DFT results

AgCuHgSiSe$_4$ (I$\bar{4}$) / DFT-PBEsol / atomic volume: 23.5 Å3/atom
Rb$_2$Na$_2$TiSe$_4$ (C222) / r2SCAN+D3(BJ) (remark: doubtful) / CBM effective mass: 2.07 m0